We ran DFT (r2SCAN) on BaSnV2O8 (C2/m) and found that its gap slope with pressure is 36.1 meV/GPa, its computed gap slope with log volume is -1.50 eV, its computed least direct gap slope with log volume is -0.80 eV and its hydrostatic bulk modulus is 41.6 GPa.
When Ge1 Li1 Pr1 (P-62m) is calculated with DFT (r2SCAN), the permittivity at 633 nm (ε1) is 12 and the permittivity at 633 nm (ε2) is 24.
We ran DFT (r2SCAN) on Ce1 Hf1 O8 Ti2 (I-4) and found that its computed least direct gap with spin-orbit coupling is 1.96 eV.
When Ca1 Fe3 O13 P3 (P2_1/m) is calculated with r2SCAN+U, the magnetisation is 0.24 T.
When Ag1 Al3 Ga4 La2 (P-4m2) is calculated with DFT (r2SCAN), the mean Bader charge (La) is 1.43 e, the mean Bader charge (Ag) is -0.63 e, the mean Bader charge (Ga) is -1.33 e and the mean Bader charge (Al) is 1.02 e.
When In2 Pd3 Sc3 Sn1 (Amm2) is calculated with DFT (r2SCAN), the formation energy is -0.85 eV per atom.
We ran r2SCAN+rVV10 on Rb2Hg2PdBr8 (C2/m) and found that its bulk modulus is 17 GPa.
When Ca2NiGa7 (P-4m2) is calculated with DFT (r2SCAN), the electrons per atom (filled shells, Ni 3d) is 8.9, the band centre from the Fermi level (filled shells, Ni 3d) is -1.50 eV, the electrons per atom (filled shells, Ga 4s) is 1.1, the band centre from the Fermi level (filled shells, Ga 4s) is -6.89 eV, the electrons per atom (filled shells, Ga 4p) is 2.4 and the band centre from the Fermi level (filled shells, Ga 4p) is -3.49 eV.
We ran r2SCAN shifted to the HSE06 gap on Hg1 Nd2 O4 (C2/m) and found that its refractive index at long wavelengths is 2.05, its electronic permittivity is 4.22, its refractive index at 589 nm is 2.10, its birefringence at long wavelengths is 0.136, its birefringence at 589 nm is 0.148 and its Abbe number is 29.
When Ni1 O8 P2 Sr1 (C2/m) is calculated with r2SCAN+U, the electron density of states mass is 5.4 m_e, the effective density of conduction states at 300 K is 3.1e+20 per cm³, the distance to the next conduction band is 0.43 eV, the hole mass is 4.9 m_e, the hole density of states mass is 11 m_e and the effective density of valence states at 300 K is 9.3e+20 per cm³.
When C28H22Cd3O20P4 (P-1) is calculated with r2SCAN+rVV10, the bulk modulus is 24 GPa.
When Fe2 Ge3 Y3 (Cmcm) is calculated with DFT (r2SCAN), the electrons per atom (filled shells, Y 4d) is 2.1, the band centre from the Fermi level (filled shells, Y 4d) is -2.20 eV, the electrons per atom (filled shells, Fe 3d) is 6.7, the band centre from the Fermi level (filled shells, Fe 3d) is -2.63 eV, the electrons per atom (filled shells, Ge 4s) is 1.4 and the band centre from the Fermi level (filled shells, Ge 4s) is -8.92 eV.
We ran r2SCAN+rVV10 on Bi6 Pd2 Pt1 (P-31m) and found that its width of hyperbolic range is 0.00 eV and its mean interband ε2 from 800 to 2500 nm is 60.
When Ni10 P3 Sn5 (P-1) is calculated with DFT (r2SCAN), the elastic constant (C45) is 3.8 GPa, the elastic constant (C46) is -4.7 GPa and the elastic constant (C56) is 4.4 GPa.
We ran DFT (r2SCAN) on Fe4 Mo1 Ni1 (F-43m) and found that its wavelength (dip in reflectance) is 510 nm and its reflectance (dip in reflectance) is 56 %.
We ran r2SCAN+rVV10 on MnW2Se2S4 (Pc) and found that its formation energy is -0.76 eV per atom.
When Ba2PO3N (Pnma) is calculated with DFT (r2SCAN), the mean electron effective mass is 1.60 electron masses.
When Li3Cr2(CO3)2(PO4)2 (P1) is calculated with hybrid DFT (HSE06), the sizes of the largest moments within atomic spheres (Cr) is 2.39 μB.
We ran r2SCAN+U on Mn2(SO4)3 (C2/c) and found that its nearest neighbours (S–O) is 1.42 Å and its nearest neighbours (Mn–O) is 1.91 Å.
We ran DFT (r2SCAN) on Na3Cd2RuO6 (C2/m) and found that its mean electron effective mass is 2.70 electron masses.
When Sc2 Se1 Y1 (Cmcm) is calculated with DFT (r2SCAN), the magnetisation is 0.11 T and the spin polarisation at Fermi level is 36 %.
We ran DFT (r2SCAN) on Cu2 Ge1 Se4 (I-42m) and found that its plasma frequency is 3.21 eV, its rms Fermi velocity is 3.36 ×10⁵ m/s, its resistivity times mean free path is 17.5 ×10⁻¹⁶ Ω m², its lowest plasma frequency is 3.20 eV, its highest plasma frequency is 3.23 eV and its resistivity times mean free path along best axis is 17.5 ×10⁻¹⁶ Ω m².
When C12H10N2NiO4 (C2/c) is calculated with r2SCAN+rVV10, the elastic constant (C44) is 9.0 GPa, the elastic constant (C55) is 5.1 GPa, the elastic constant (C66) is 4.0 GPa, the elastic constant (C15) is 0.5 GPa, the elastic constant (C25) is -2.3 GPa and the elastic constant (C35) is -3.0 GPa.
We ran r2SCAN+rVV10 on FrPbSb (C2/m) and found that its permittivity at 633 nm (ε1) is 13 and its permittivity at 633 nm (ε2) is 6.6.
When B6 La3 Ru8 (Fmmm) is calculated with DFT (r2SCAN), the unscreened plasma energy of free electrons is 2.98 eV, the least unscreened plasma energy over polarisations is 2.62 eV, the lowest plasmon is 12.76 eV, the sunlight absorbed by an opaque piece is 43 %, the daylight through a 10 nm film is 32 % and the width of hyperbolic range is 0.00 eV.
When Hf1 Ni1 P1 (Pnma) is calculated with DFT (r2SCAN), the plasma frequency is 2.74 eV, the rms Fermi velocity is 3.04 ×10⁵ m/s, the resistivity times mean free path is 20.7 ×10⁻¹⁶ Ω m², the lowest plasma frequency is 2.30 eV, the highest plasma frequency is 3.19 eV and the resistivity times mean free path along best axis is 15.0 ×10⁻¹⁶ Ω m².
We ran r2SCAN+U on Cu2 Eu1 F8 K1 (I422) and found that its magnetisation is 0.56 T.
We ran DFT (r2SCAN) on Au1 Ga4 Rh1 Y2 (Amm2) and found that its mean Bader basin volume (Y) is 15.3 Å³, its mean Bader basin volume (Rh) is 22.2 Å³, its mean Bader basin volume (Au) is 24.6 Å³ and its mean Bader basin volume (Ga) is 17.7 Å³.
We ran DFT (r2SCAN) on Co2 Ti3 (P4/mmm) and found that its electrons per atom (filled shells, Ti 3d) is 3.0, its band centre from the Fermi level (filled shells, Ti 3d) is -1.88 eV, its electrons per atom (filled shells, Co 3d) is 7.8 and its band centre from the Fermi level (filled shells, Co 3d) is -2.62 eV.
When Ba2 Mn1 P2 (Ibam) is calculated with r2SCAN+rVV10, the mean electron effective mass is 0.47 electron masses.
When C2H4K2N2O5 (P21/c) is calculated with r2SCAN+rVV10, the mean Bader basin volume (K) is 19.0 Å³, the mean Bader basin volume (C) is 6.4 Å³, the mean Bader basin volume (O) is 16.9 Å³, the mean Bader basin volume (N) is 9.8 Å³ and the mean Bader basin volume (H) is 3.9 Å³.
We ran DFT (r2SCAN) on F2 O4 Pb2 S1 (C2/c) and found that its field gradient Vzz (F) is 0.97 ×10²¹ V/m² and its field gradient's asymmetry (F) is 0.65.